{"compound": "NdMoO4Br", "space_group": "P-1", "system": "O vacancy, site 2i at 0.18 0.51 0.46, in the growth that favours it most", "method": "r2SCAN with HSE06 band edges", "midgap formation energy [eV]": 1.84}
{"compound": "CdInAsS", "space_group": "R3m", "system": "Cd vacancy defect (Vac_Cd), growth conditions giving the lowest defect formation energy", "method": "r2SCAN+rVV10 with HSE06 band edges", "remark": "further charges may be stable", "midgap formation energy [eV]": 1.97}
{"compound": "lithium ditungstate (Li₂W₂O₇)", "space_group": "P1̄", "system": "F replacing O (F_O), Wyckoff 2i, x = 0.08, y = 0.71, z = 0.87, growth conditions giving the defect its lowest formation energy", "method": "r2SCAN with HSE06 band edges", "midgap formation energy [eV]": 0.12}
{"compound": "HgCd₂O₃", "space_group": "R3̄m", "system": "Li replacing Hg (Li_Hg), chemical potentials set by the host's decomposition products", "method": "r2SCAN with HSE06 band edges", "remark": "further charges may be stable", "midgap formation energy [eV]": 2.11}
{"compound": "magnesium cyanamide (MgCN₂)", "space_group": "P6₃/mmc", "system": "Cu replacing Mg (Cu_Mg), growth conditions giving the lowest defect formation energy", "method": "r2SCAN with HSE06 band edges", "midgap formation energy [eV]": 3.38}
{"compound": "Ca₄NiO₆", "space_group": "R3̄c", "system": "Ca vacancy defect (Vac_Ca), 6a site (0, 0, 0.25), in equilibrium with the host's decomposition products", "method": "r2SCAN with HSE06 band edges", "remark": "further charges may be stable", "midgap formation energy [eV]": 2.20}
{"compound": "Al₇BN₈", "space_group": "Cm", "system": "Mg replacing Al (Mg_Al), Wyckoff position 4b at (0.34, 0.24, 0.17), most favourable chemical potential limit for the defect", "method": "r2SCAN with HSE06 band edges", "remark": "further charges may be stable", "midgap formation energy [eV]": 0.45}
{"compound": "fergusonite lutetium niobate", "system": "O vacancy defect (Vac_O), 8f (0.25, 0.03, 0.79), growth conditions giving the lowest defect formation energy", "method": "r2SCAN with HSE06 band edges", "midgap formation energy [eV]": -0.31}
{"compound": "LaSb3O9", "space_group": "Cmcm", "system": "La vacancy, in the growth that favours it most", "method": "r2SCAN with HSE06 band edges", "remark": "further charges may be stable", "midgap formation energy [eV]": 4.79}
{"compound": "M-YTaO4", "space_group": "C2/c", "system": "Ta vacancy, in the growth that favours it most", "method": "r2SCAN with HSE06 band edges", "remark": "further charges may be stable", "midgap formation energy [eV]": 3.56}
{"compound": "delta′-SrSiO3", "space_group": "P21/c", "system": "N on O's site, site 4e at 0.32 0.06 0.54, in the growth that favours it most", "method": "r2SCAN with HSE06 band edges", "midgap formation energy [eV]": 1.24}
{"compound": "SrCu₂GeSe₄", "space_group": "Ama2", "system": "N replacing Se (N_Se), Wyckoff position 4b at (0.25, 0.05, 0.25), most favourable chemical potential limit for the defect", "method": "r2SCAN with HSE06 band edges", "remark": "further charges may be stable", "midgap formation energy [eV]": 2.62}
{"compound": "CdO", "space_group": "Fm-3m", "system": "Ag on Cd's site, in the growth that favours it most", "method": "r2SCAN with HSE06 band edges", "remark": "further charges may be stable", "midgap formation energy [eV]": 0.72}
{"compound": "NaCl-type barium selenide", "system": "Br replacing Se (Br_Se), growth conditions giving the lowest defect formation energy", "method": "r2SCAN+rVV10 with HSE06 band edges", "midgap formation energy [eV]": -1.21}
{"compound": "C18H12Lu2O14", "space_group": "P-1", "system": "O vacancy, site 2i at 0.36 0.55 0.33, in equilibrium with the phases into which the crystal would decompose", "method": "r2SCAN+rVV10 with HSE06 band edges", "midgap formation energy [eV]": 1.83}
{"compound": "BaAl₂Sb₂O₇", "space_group": "R32", "system": "K replacing Ba (K_Ba), growth conditions giving the lowest defect formation energy", "method": "r2SCAN with HSE06 band edges", "remark": "further charges may be stable", "midgap formation energy [eV]": 1.34}
{"compound": "Na₂PtH₆", "space_group": "Fm3̄m", "system": "Pt-on-Na antisite defect (Pt_Na), chemical potentials set by the host's decomposition products", "method": "r2SCAN with HSE06 band edges", "midgap formation energy [eV]": 3.65}
{"compound": "Rb₂Ag₄S₃", "space_group": "C2/m", "system": "Cl replacing S (Cl_S), Wyckoff 4i, x = 0.36, y = 0, z = 0.46, growth conditions giving the defect its lowest formation energy", "method": "r2SCAN with HSE06 band edges", "midgap formation energy [eV]": 1.06}
{"compound": "strontium thiocyanate (Sr(SCN)₂)", "space_group": "C2/c", "system": "Cl replacing S (Cl_S), chemical potentials set by the host's decomposition products", "method": "r2SCAN with HSE06 band edges", "midgap formation energy [eV]": 1.79}
{"compound": "scheelite-type zirconium orthosilicate", "system": "O vacancy defect (Vac_O), growth conditions giving the lowest defect formation energy", "method": "r2SCAN with HSE06 band edges", "midgap formation energy [eV]": 0.06}
{"compound": "Sr2Sn", "space_group": "Pnma", "system": "B on Sn's site, in the growth that favours it most", "method": "r2SCAN with HSE06 band edges", "midgap formation energy [eV]": 2.39}
{"compound": "BiSc(BO₃)₂", "space_group": "R3̄", "system": "O vacancy defect (Vac_O), growth conditions giving the lowest defect formation energy", "method": "r2SCAN with HSE06 band edges", "remark": "further charges may be stable", "midgap formation energy [eV]": 2.40}
{"compound": "AgZnInSe3", "space_group": "Cm", "system": "F on Se's site, site 2a at 0.5 0 0.27, in the growth that favours it most", "method": "r2SCAN+rVV10 with HSE06 band edges", "remark": "further charges may be stable", "midgap formation energy [eV]": 1.19}
{"compound": "α-GeTe", "space_group": "R3m", "system": "interstitial F, in the growth that favours it most", "method": "r2SCAN+rVV10 with HSE06 band edges", "remark": "further charges may be stable", "midgap formation energy [eV]": 1.05}